Within isotropic Eliashberg theory in r2SCAN, ThPtGa (P-62m) is found to have an isotropic Eliashberg T_c (r2SCAN) of 0.0 K.